{"formula": "the reaction H2* → 2 H* on Ru(0001) precovered with 1.3 PhEt per nm²", "case": "1.59 nm² cell, PhEt: ethylbenzene", "xc": "rev-vdW-DF2", "remark": "this method missed its lab check on clean surfaces' barriers; the clean surface's cell may differ in width", "coverage-induced shift of the transition-state energy from its clean-surface value, both relative to the gas phase [eV]": 0.07}
{"formula": "H2O* + F* → HF* + OH* on Mo(110) (10.7 F/nm² precoverage)", "case": "lateral cell area: 1.12 nm²", "xc": "optB88-vdW//rev-vdW-DF2", "remark": "the same calculation in rev-vdW-DF2 missed its lab check on clean surfaces' barriers; the layer has a lower arrangement that the search missed; the layer rearranges into a higher form than its reference, and a lower one may exist", "coverage-induced shift of the transition-state energy from its clean-surface value, both relative to the gas phase [eV]": 0.17}